Simulation summary

Calculations on the (10-10) surface of hexagonal MoNi5 intermetallic (P-62m) (15.1 Å film) with GGA-PBEsol yield a surface energy σ of 2.8 J m-2.
With AM05, we obtain for a neutral rhodium-on-sulfur antisite defect (next to 1 Ir and 3 Rh) in tetragonal iridium rhodium sulfide (IrRh5S8) (I-4m2) (28-atom cell, from the pure elements) (remark: doubtful: it includes the strain energy of another functional's geometry) an E_f of 3.2 eV.
With r²SCAN+D3(BJ), we obtain for the neutral selenium vacancy (site 3 of 4) in monoclinic rubidium titanium selenide (RbTi5Se8) (C2/m) (28-atom cell) an average DOS within approximately ±0.4 eV of the Fermi level of 0.670 states/eV per atom.
Calculations on a neutral selenium self-interstitial in tetragonal Cd3Se2Te (I-4m2) (30-atom cell) with HSE yield a max. displacement of host atoms of 1.165 Å.
With r²SCAN, we obtain for Pt substituting for Au in SrCaAuSi3 (Fmmm) (1 in 4) an average DOS within approximately ±0.4 eV of the Fermi level of 0.247 states/eV per atom.
Calculations on a neutral tungsten self-interstitial in trigonal ordered WS0.5Se1.5 (P3m1) (48-atom cell, from the pure elements) with LAK (remark: doubtful: it includes the strain energy of another functional's geometry) yield an E_f of 6.0 eV.
With r²SCAN+D3(BJ), we obtain for a two-dimensional crystal of rhombohedral SiBiTe3 (R-3) (2 layers) a directional harmonic mean hole mass ⟨1/mh*⟩⁻¹ of 0.646 m_e.
With HSE, we obtain for orthorhombic Ta3Mo2Rh intermetallic (Cmmm) (remark: doubtful: it includes the strain energy of another functional's geometry) an E_form of -0.4 eV per atom.
With GGA-PBEsol, we obtain for the (100) surface of IrZn8 (I4/mmm) (8.1 Å film) an average DOS within approximately ±0.2 eV of the Fermi level of 0.320 states/eV per atom.
With HSE, we obtain for Cd substituting for Ti in Ti3InN (R-3m) (1 in 21) (remark: doubtful: it includes the strain energy of another functional's geometry) a substitution energy E_sub of 2.5 eV.
With rev-vdW-DF2, we obtain for the (1 1 0) surface of tetragonal NbIr4Al5 intermetallic (P4/mmm) (8.4 Å film) (remark: doubtful: it includes the strain energy of another functional's geometry) a surface energy σ of 2.2 J m-2.
With HSE, we obtain for the (1 0 1) surface of tetragonal calcium rhodium antimonide (CaRhSb2) (P4/nmm) (7.9 Å film) a calculated bandgap energy of 0.0 eV.
With HSE, we obtain for orthorhombic zinc mercury sulfide (Zn2HgS3) (Cmc21) a calculated bandgap energy of 2.2 eV.
With HSE, we obtain for an arsenic atom occupying a silicon lattice site in monoclinic magnesium yttrium silicide (Mg2YSi2) (P2/m) (1 in 12) an average DOS within approximately ±0.4 eV of the Fermi level of 0.264 states/eV per atom.
Calculations on tetragonal NbW2Mo4 intermetallic (I4mm) with r²SCAN yield an a-axis lattice constant of 3.172 Å, a unit-cell parameter c of 22.29 Å, a theoretical density of 12.50 g/cm^3, an average nearest-neighbor distance ⟨dNN⟩ of 2.731 Å and a closest atom–atom distance of 2.721 Å.
Calculations on an iron atom occupying a silicon lattice site in monoclinic Cu2SiS3 (1 in 6) with SOGGA (remark: doubtful: it includes the strain energy of another functional's geometry) yield a substitution energy E_sub of 1.1 eV.
Calculations on orthorhombic Fr2Sb2As (Fmmm) with PET-MAD-S 1.6 (machine-learned potential) yield a volume per atom of 50 Å³ per atom.
Calculations on the (1 0 0) surface of orthorhombic titanium vanadium oxide (Ti2VO4) (Fdd2) (7.1 Å film) with r²SCAN (remark: doubtful) yield an E_vac − E_CBM of 3.8 eV.
With HSE, we obtain for trigonal barium copper oxide (BaCuO2) (P3121) a calculated bandgap energy of 0.0 eV.
With r²SCAN+D4, we obtain for Al substituting for Hg in HgZn3O4 (Pmn21) (1 in 4) (remark: doubtful: it includes the strain energy of another functional's geometry) a substitution energy E_sub of -6.2 eV.
With DFT-LDA, we obtain for rhombohedral La4InGa2 intermetallic (R-3m) (remark: doubtful: it includes the strain energy of another functional's geometry) an E_form of -0.4 eV per atom.
With MS-PBEl, we obtain for the (1 0 0) surface of tetragonal BaTiPt intermetallic (P4/nmm) (11.3 Å film) an average DOS within approximately ±0.2 eV of the Fermi level of 1.447 states/eV per atom.
With vdW-DF-cx, we obtain for a lithium atom occupying an aluminum lattice site in aluminum nitride (AlN) (1 in 36) a calculated width of the largest electronic gap close to EF of 3.972 eV and a calculated E_gap (HOMO-LUMO) of 0.000 eV. Experiment gives undoped AlN (wurtzite, P63mc) a band gap of 6.02 eV (298 K).
With HSE, we obtain for the neutral oxygen vacancy (3-fold site) in tetragonal zirconium lead oxide (Zr3PbO8) (I-42m) (24-atom cell) a calculated width of the largest electronic gap close to EF of 2.287 eV and a calculated E_gap (HOMO-LUMO) of 2.287 eV.
With r²SCAN, we obtain for a neutral Te-on-Se antisite (site 2 of 3) in Zn5SSe3Te (Cm) (30-atom cell, from the pure elements) an E_f of 0.7 eV.
With PET-MAD-S 1.6 (machine-learned potential), we obtain for monoclinic Pd3Au8 intermetallic (C2/m) a wavenumber of the lowest-lying optical phonon at the Brillouin zone centre (negative if imaginary) of 42.01 cm-1.
With GLLB-SC, we obtain for monoclinic BiMgS2Br (C2/m) an electron effective mass of 0.48 m_e.
Calculations on HfPtTe4 (P-3m1) with HSE (remark: doubtful) yield an average DOS within approximately ±0.4 eV of the Fermi level of 0.155 states/eV per atom.
Calculations on a tantalum atom occupying a hafnium lattice site in rhombohedral Hf2V3Fe intermetallic (R-3m) (1 in 8) with optB88-vdW (remark: doubtful: it includes the strain energy of another functional's geometry) yield a substitution energy E_sub of -0.1 eV.
Calculations on a gallium atom occupying a germanium lattice site (site 2 of 2) in tetragonal strontium germanide (SrGe3) (I4/mmm) (1 in 24) with vdW-DF3-opt1 yield an average DOS within approximately ±0.4 eV of the Fermi level of 0.427 states/eV per atom.
With r²SCAN+rVV10, we obtain for a carbon atom occupying a boron lattice site in hexagonal titanium molybdenum boride (TiMoB4) (P6/mmm) (1 in 16) an average DOS within approximately ±0.4 eV of the Fermi level of 0.355 states/eV per atom.
With HSE, we obtain for Lu substituting for La (6-fold site) in La3AgO6 (P2/m) (1 in 12) (remark: doubtful: it includes the strain energy of another functional's geometry) a substitution energy E_sub of 0.2 eV.